HSE06 gives substitutional N on an O site near the amorphous HfO2/amorphous InGaZn4O7 interface (site in the amorphous HfO2 film, 0.7 Å off interface 2, CN = 3 (Hf)) (remark: one site in one model; one charge is only metastable; not converged with the cell's size; this method missed its lab check) a +1/0 trap level above the valence band edge of amorphous InGaZn4O7 of 2.48 eV, an E_CBM(a-InGaZn4O7) − ε(+1/0) of 0.00 eV, a +1/0 trap level above the valence band edge of amorphous HfO2 of 2.48 eV and an E_CBM(a-HfO2) − ε(+1/0) of 3.08 eV.